DFT results

According to r²SCAN, Zr2GeSi3 (C2221) has a ΔHf of -0.5 eV per atom. At the HSE06, on the structure from r2SCAN+U, of the electrons alone, at long wavelengths level, NiGa2O4 (Imma) shows a RI of 1.974 and an optical birefringence of 0.016. At the perturbation theory (r2SCAN) level, monoclinic Bi₃SbSe₆ (P2₁/m) shows an ε∞ (AMSET input) of 14.5. According to r²SCAN, BaAs8 (P-1) has a calculated density of 5.05 g/cm^3, an energy relative to competing phases of 2 meV per atom and an E_coh per atom of 3.14 eV per atom. At the r²SCAN level, the (10-12) surface of ZrNiIr (P63/mmc) (no spin) shows a surface formation energy of 2.3 J m-2. At the Meep, on r2SCAN level, orthorhombic ScTi₂N (Cmmm) shows a WGP extinction ratio at λ = 365 nm of 20.5 dB and a TM transmittance of the wire grid at 365 nm of 64 %. According to r2SCANh, orthorhombic Al₂GeO₅ (Cmcm) has a calculated minimum vertical gap between the valence and conduction bands of 5.95 eV, a calculated density of 4.39 g/cm^3 and an energy relative to competing phases of 61 meV per atom. At the r²SCAN level, tetragonal Nb₂S (P4/nmm) shows a calculated density of 6.83 g/cm^3, an energy relative to competing phases of 28 meV per atom, an E_coh per atom of 6.04 eV per atom and a density of states at the Fermi energy of 0.70 per eV per atom.